aqueous equilibrium [Ti(OH)4(H2O)2] + H3P2O7⁻ + H⁺ ⇌ [TiO(H2P2O7)(H2O)3] + 2 H2O, ligand, in any protonation state: pyrophosphate / DLPNO-CCSD(T)/CBS//B3LYP-D4 plus ωB97M-V/SMD solvation with no outer waters and a literature proton hydration energy (remark: not checked against measurements, and ωB97M-V/SMD's mean absolute error on binding constants is 8.1 log units) / log10 of the equilibrium constant at 25 °C 26.0